Computed values

RbPbI2Br in P4/mmm (at 2 GPa) was studied in GW (G₀W₀@PBE), where its calculated min. direct gap equals 1.841 eV.